Compound  Space group  Functional  Result
ScV2O4  I4_1/amd, No. 141  r2SCAN+U  field gradient Vzz (Sc) -1.77 ×10²¹ V/m²; field gradient's asymmetry (Sc) 0.00; quadrupole coupling size (Sc) 9.44 MHz; highest NQR line (Sc) 2.02 MHz; field gradient Vzz (V) -4.55 ×10²¹ V/m²; field gradient's asymmetry (V) 0.25
Co2ZnB  C2/m, No. 12  r²SCAN  field gradient Vzz (Zn) -3.72 ×10²¹ V/m²; field gradient's asymmetry (Zn) 0.19; quadrupole coupling size (Zn) 11.0 MHz; highest NQR line (Zn) 3.27 MHz; field gradient Vzz (B) 0.37 ×10²¹ V/m²; field gradient's asymmetry (B) 0.13
MoNi14Cu  P4/mmm, No. 123  r²SCAN  field gradient Vzz (Mo) -1.00 ×10²¹ V/m²; field gradient's asymmetry (Mo) 0.00; quadrupole coupling size (Mo) 0.530 MHz; highest NQR line (Mo) 0.159 MHz; field gradient Vzz (Cu) 0.26 ×10²¹ V/m²; field gradient's asymmetry (Cu) 0.00
LiZnInCl6  P-31c, No. 163  r²SCAN  field gradient Vzz (Cl) -12.0 ×10²¹ V/m²; field gradient's asymmetry (Cl) 0.48; quadrupole coupling size (Cl) 23.7 MHz; highest NQR line (Cl) 12.3 MHz
Na2MnN2  Ibam, No. 72  r²SCAN  field gradient Vzz (Na) 1.85 ×10²¹ V/m²; field gradient's asymmetry (Na) 0.64; quadrupole coupling size (Na) 4.65 MHz; highest NQR line (Na) 2.48 MHz; field gradient Vzz (Mn) -1.59 ×10²¹ V/m²; field gradient's asymmetry (Mn) 0.62
AlP2O6F  C2/c  r²SCAN  field gradient Vzz (Al) 3.41 ×10²¹ V/m²; field gradient's asymmetry (Al) 0.09; quadrupole coupling size (Al) 12.1 MHz; highest NQR line (Al) 3.62 MHz; field gradient Vzz (P) -5.50 ×10²¹ V/m²; field gradient's asymmetry (P) 1
Be2GeO4  R-3, No. 148  r²SCAN  field gradient Vzz (Ge) 2.60 ×10²¹ V/m²; field gradient's asymmetry (Ge) 0.55; quadrupole coupling size (Ge) 12.3 MHz; highest NQR line (Ge) 2.00 MHz
C6H10BF4N3O2  P2_1, No. 4  r2SCAN+rVV10  field gradient Vzz (B) 0.133 ×10²¹ V/m²; field gradient's asymmetry (B) 0.99; quadrupole coupling size (B) 0.130 MHz; highest NQR line (B) 0.075 MHz